{"formula": "Pd2Ga2Al", "sg": "P-3m1", "xc": "r2SCAN", "density of states within about 0.2 eV of the Fermi level [states/eV per atom]": 0.222}
{"formula": "CuHf3C", "sg": "No. 63", "case": "(110) surface, 12.6-Å-thick slab", "xc": "HSE06", "density of states within about 0.2 eV of the Fermi level [states/eV per atom]": 0.420}
{"formula": "Zn2AgAu2Sr", "sg": "No. 164", "case": "(10-10) surface, 15.4-Å-thick slab", "xc": "optB88-vdW", "density of states within about 0.2 eV of the Fermi level [states/eV per atom]": 0.367}
{"formula": "AlCoTa4", "sg": "No. 124", "case": "(110) surface, 8.8-Å-thick slab", "xc": "r2SCAN+rVV10", "density of states within about 0.2 eV of the Fermi level [states/eV per atom]": 1.080}
{"formula": "MnP-type SnPd", "case": "(110) surface, 9.9-Å-thick slab", "xc": "rev-vdW-DF2", "remark": "doubtful", "density of states within about 0.2 eV of the Fermi level [states/eV per atom]": 0.363}
{"formula": "SrAl", "case": "(10-10) film, about 12 Å thick", "xc": "PBEsol", "density of states within about 0.2 eV of the Fermi level [states/eV per atom]": 0.927}
{"formula": "TaW2Mo", "sg": "F-43m", "xc": "HISS+SOC", "density of states within about 0.2 eV of the Fermi level [states/eV per atom]": 0.264, "mean Fermi velocity [10⁵ m/s]": 8.867}
{"formula": "Sn4AgSe5", "sg": "No. 87", "case": "(110) surface, 6.5-Å-thick slab", "xc": "r2SCAN+SOC", "density of states within about 0.2 eV of the Fermi level [states/eV per atom]": 0.372}